First-principles data

r2SCAN run on t-phase ZrO2 (space group P42/nmc) with 6.25 cation% Ba and 6.25 cation% Mo, fully relaxed, single Zr28Ba2Mo2O64 SQS (remark: the same calculation in r2SCAN+rVV10 missed its lab check; the tetragonal cell is distorted, and is tetragonal only on average) finished: orientationally averaged static dielectric constant, clamped cell = 41.6, lowest principal clamped static permittivity ε^S = 24.6, intermediate principal value of the clamped static dielectric tensor = 44.4, maximum principal static dielectric constant, strain-clamped = 55.9